DFT results

r2SCAN+rVV10 predicts that pseudomorphic Re/V(110) (2 ML) (remark: the slab's magnetism may be an artefact) has a work function of 5.54 eV, a d_min between first-ML atoms and substrate V of 2.60 angstrom, a Bader charge per atom in the first layer of -0.34 e, an absolute Hirshfeld spin moment per atom of the top layer of 0.00 Bohr magnetons and a top-layer d-band center, εd − EF of -1.20 eV.
PBEsol on rescaled r2SCAN geometries gives a freestanding 1.05 nm (110) film of cubic ruthenium monoaluminide [Pm-3m, no. 221] (5-atomic-layer slab, ordered F adsorption on the top side at a coverage of 7.9 × 10¹⁴ atoms/cm²) (remark: this method missed its lab check on elements' work functions) an average work function of the top and bottom surfaces of 4.99 eV.
rev-vdW-DF2//r2SCAN+rVV10 predicts that I-covered Cu(111) at a coverage of 9.1 I atoms/nm², starting from the clean surface (0.66 nm² supercell) (remark: a rebuilt layer, which a real surface needn't reach; r2SCAN+rVV10 missed its lab check on level shifts) has a work function of 6.25 eV and a work-function difference, modified minus unmodified surface of 1.19 eV.
r2SCAN gives a free-standing 0.45 nm diameter [001] nanowire of Ru2Si [Pnma] (9 atoms per repeat, as Ru6Si3) (remark: this method missed its lab check on elements' work functions; partly reconstructed from the ideal cut; magnetic here, unlike the bulk, perhaps spuriously; counted from a Fermi level inside its gap) a work function of 4.28 eV.
rev-vdW-DF2 predicts that an adlayer of NH2 on N/Ti-terminated TiN(100) (1.07 nm² cell) has a work function at a coverage of 7.5 per nm² of 3.54 eV, a mean net charge per adsorbate from Bader analysis, coverage 7.5 per nm² of -0.48 e, a work function at a coverage of 9.3 per nm² of 3.40 eV, a mean net charge per adsorbate from Bader analysis, coverage 9.3 per nm² of -0.49 e, a work function at a coverage of 11.2 per nm² of 3.04 eV and a mean net charge per adsorbate from Bader analysis, coverage 11.2 per nm² of -0.51 e.
r2SCAN+rVV10 predicts that pseudomorphic Fe/Co(0001) (2 ML) has a work function of 5.28 eV, a d_min between first-ML atoms and substrate Co of 2.48 angstrom, a Bader charge per atom in the first layer of 0.07 e, an absolute Hirshfeld spin moment per atom of the top layer of 2.78 Bohr magnetons and a top-layer d-band center, εd − EF of -1.07 eV.
rev-vdW-DF2 predicts that Si-terminated NbSi2(10-12) with an adlayer of NO (supercell area of 1.53 nm²) (remark: the surface itself rearranges; at best metastable in rev-vdW-DF2) has a work function at a coverage of 0.7 per nm² of 5.01 eV, a mean net charge per adsorbate from Bader analysis, coverage 0.7 per nm² of -1.68 e, a work function at a coverage of 2.6 per nm² of 5.04 eV, a mean net charge per adsorbate from Bader analysis, coverage 2.6 per nm² of -1.78 e, a work function at a coverage of 7.2 per nm² of 5.67 eV and a mean net charge per adsorbate from Bader analysis, coverage 7.2 per nm² of -1.86 e.
rev-vdW-DF2 gives an adlayer of atomic Al on Al-terminated NiAl(100) (1.0 nm² cell) a work function at a coverage of 8.0 per nm² of 4.37 eV, a mean net charge per adsorbate from Bader analysis, coverage 8.0 per nm² of -0.01 e, a work function at a coverage of 12.1 per nm² of 4.59 eV, a mean net charge per adsorbate from Bader analysis, coverage 12.1 per nm² of 0.01 e, a work function at a coverage of 14.1 per nm² of 4.31 eV and a mean net charge per adsorbate from Bader analysis, coverage 14.1 per nm² of 0.02 e.
rev-vdW-DF2 gives N-covered Ni(111) surface (atomic N adlayer) (supercell area of 0.85 nm²) (remark: the surface itself rearranges) a work function at a coverage of 9.4 per nm² of 5.45 eV and a mean net charge per adsorbate from Bader analysis, coverage 9.4 per nm² of -0.94 e.
rev-vdW-DF2 gives Si-terminated TaSi2(10-12) with an adlayer of NH (supercell area of 1.53 nm²) a work function at a coverage of 0.7 per nm² of 4.78 eV and a mean net charge per adsorbate from Bader analysis, coverage 0.7 per nm² of -1.27 e.
r2SCAN gives a free-standing 2.39 nm thick (0001) film of MoP [P-6m2] (15 atomic layers, both faces Mo-terminated) (remark: this method missed its lab check on elements' work functions) a work function of 4.12 eV.
RPBE on rescaled r2SCAN geometries predicts that a freestanding [110]-oriented nanowire, 0.81 nm in diameter, of cubic metallic rhodium [Fm-3m, no. 225] (10-atom repeat unit) (remark: this method missed its lab check on elements' work functions) has a work function of 4.55 eV.
r2SCAN gives a freestanding 1.16 nm (100) film of cubic tantalum metal [Im-3m, no. 229] (7-layer slab) (remark: this method missed its lab check on elements' work functions) a work function of 3.81 eV.
rev-vdW-DF2 predicts that an overlayer of CHC on Si-terminated C54-phase TiSi2(111) (supercell area of 1.36 nm²) (remark: the surface itself rearranges; a forced packing, past saturation) has a work function at a coverage of 12.5 per nm² of 3.36 eV and a mean net charge per adsorbate from Bader analysis, coverage 12.5 per nm² of -1.59 e.
RPBE on rescaled r2SCAN geometries predicts that a freestanding [0001]-oriented nanowire, 0.49 nm in diameter, of hexagonal ruthenium metal [P63/mmc, no. 194] (6-atom repeat unit) (remark: this method missed its lab check on elements' work functions) has a work function of 4.35 eV.
r2SCAN+rVV10 predicts that pseudomorphic Rh/Al(111) (2 ML) has a work function of 5.02 eV, a d_min between first-ML atoms and substrate Al of 2.50 angstrom, an absolute Hirshfeld spin moment per atom of the top layer of 1.19 Bohr magnetons and a top-layer d-band center, εd − EF of -1.63 eV.
rev-vdW-DF2 predicts that single Sn adatom on a free-standing pristine 1H-TaS2 monolayer (adsorption site, 48-atom periodic sheet) has a Φ (atom side) of 5.30 eV.
rev-vdW-DF2 predicts that CH adlayer on the Si/Ti-terminated Ti5Si3(0001) surface (supercell area of 1.44 nm²) (remark: at best metastable in rev-vdW-DF2; the program warned about an electronic state) has a work function at a coverage of 10.4 per nm² of 3.89 eV and a mean net charge per adsorbate from Bader analysis, coverage 10.4 per nm² of -1.54 e.
r2SCAN+rVV10 predicts that pseudomorphic W/ZrN(100) with a clean substrate surface (coverage of 1 monolayer) has a work function of 4.16 eV, a d_min between first-ML atoms and substrate N of 2.00 angstrom, a Bader charge per atom in the first layer of -0.05 e, an absolute Hirshfeld spin moment per atom of the top layer of 1.37 Bohr magnetons and a top-layer d-band center, εd − EF of 0.17 eV.
rev-vdW-DF2 predicts that Si-terminated CoSi2(111) with an adlayer of CH3O (supercell area of 1.12 nm²) (remark: the surface itself rearranges; the thin slab's top layer has slid) has a work function at a coverage of 9.9 per nm² of 3.39 eV and a mean net charge per adsorbate from Bader analysis, coverage 9.9 per nm² of -0.80 e.
rev-vdW-DF2 gives I/IrSi(011), Si-terminated, axes b < a < c (supercell area of 1.57 nm²) (remark: lies above a mixture of thinner and denser layers in rev-vdW-DF2) a work function at a coverage of 8.3 per nm² of 4.99 eV, a mean net charge per adsorbate from Bader analysis, coverage 8.3 per nm² of -0.19 e, a work function at a coverage of 8.9 per nm² of 4.94 eV and a mean net charge per adsorbate from Bader analysis, coverage 8.9 per nm² of -0.17 e.
rev-vdW-DF2 predicts that B-covered Ir(211) surface (atomic B adlayer) (supercell area of 1.09 nm²) (remark: the surface itself rearranges; lies above a mixture of thinner and denser layers in rev-vdW-DF2) has a work function at a coverage of 14.6 per nm² of 5.75 eV, a mean net charge per adsorbate from Bader analysis, coverage 14.6 per nm² of 0.16 e, a work function at a coverage of 16.4 per nm² of 5.52 eV, a mean net charge per adsorbate from Bader analysis, coverage 16.4 per nm² of 0.13 e, a work function at a coverage of 21.9 per nm² of 5.23 eV and a mean net charge per adsorbate from Bader analysis, coverage 21.9 per nm² of 0.09 e.
r2SCAN+rVV10 gives pseudomorphic Os/Ir(111) (3 ML) a work function of 5.45 eV, a d_min between first-ML atoms and substrate Ir of 2.70 angstrom, a Bader charge per atom in the first layer of 0.07 e, an absolute Hirshfeld spin moment per atom of the top layer of 0.00 Bohr magnetons and a top-layer d-band center, εd − EF of -1.75 eV.
RPBE on rescaled r2SCAN geometries predicts that a free-standing 0.91 nm thick (111) film of Mo [Im-3m] (10 atomic layers) (remark: this method missed its lab check on elements' work functions) has a work function of 3.78 eV.
r2SCAN+rVV10 gives pseudomorphic Nb/Ru(0001) (2 ML) a work function of 5.29 eV, a d_min between first-ML atoms and substrate Ru of 2.85 angstrom, a Bader charge per atom in the first layer of 0.34 e, an absolute Hirshfeld spin moment per atom of the top layer of 0.00 Bohr magnetons and a top-layer d-band center, εd − EF of 0.90 eV.
RPBE//r2SCAN+rVV10 predicts that H-covered Pt(111) at a coverage of 22.5 H atoms/nm², starting from the clean surface (0.80 nm² supercell) (remark: a rebuilt layer, which a real surface needn't reach; r2SCAN+rVV10 missed its lab check on level shifts; r2SCAN+rVV10's magnetism here may be an artefact) has a work function of 4.71 eV and a work-function difference, modified minus unmodified surface of -0.79 eV.
r2SCAN predicts that a free-standing 4.05 nm thick (111) film of Au [Fm-3m] (17 atomic layers) (remark: this method missed its lab check on elements' work functions) has a work function of 5.17 eV.
RPBE on rescaled r2SCAN geometries predicts that a freestanding [010]-oriented nanowire, 0.46 nm in diameter, of orthorhombic platinum monosilicide [Pnma, no. 62] (4 atoms per unit cell, composition Pt2Si2) (remark: this method missed its lab check on elements' work functions; the relaxation wasn't fully converged) has a work function of 4.28 eV.
r2SCAN+rVV10 gives pseudomorphic Au/MgO(100) with a clean substrate surface (coverage of 1 monolayer) a work function of 6.02 eV, a d_min between first-ML atoms and substrate O of 2.77 angstrom, a Bader charge per atom in the first layer of -0.08 e, an absolute Hirshfeld spin moment per atom of the top layer of 0.00 Bohr magnetons and a top-layer d-band center, εd − EF of -2.38 eV.
r2SCAN+rVV10 gives pseudomorphic Al/Ta(110) (coverage of 1 monolayer) a work function of 4.37 eV, a d_min between first-ML atoms and substrate Ta of 2.79 angstrom, a Bader charge per atom in the first layer of -0.03 e and an absolute Hirshfeld spin moment per atom of the top layer of 0.00 Bohr magnetons.
PBEsol on rescaled r2SCAN geometries gives a freestanding 1.84 nm (110) film of tetragonal copper dialuminide [I4/mcm, no. 140] (17 atomic layers, Al termination on both faces, as-cut d12 = 1.35 Å to the subsurface Al layer, ordered N overlayer on the top face, coverage 4.9 atoms nm⁻²) (remark: this method missed its lab check on elements' work functions) an average work function of the top and bottom surfaces of 4.48 eV.
rev-vdW-DF2 gives an adlayer of atomic N on W(110) (1.14 nm² cell) a work function at a coverage of 0.9 per nm² of 5.08 eV, a mean net charge per adsorbate from Bader analysis, coverage 0.9 per nm² of -1.29 e, a work function at a coverage of 5.3 per nm² of 5.28 eV, a mean net charge per adsorbate from Bader analysis, coverage 5.3 per nm² of -1.30 e, a work function at a coverage of 7.0 per nm² of 5.27 eV and a mean net charge per adsorbate from Bader analysis, coverage 7.0 per nm² of -1.31 e.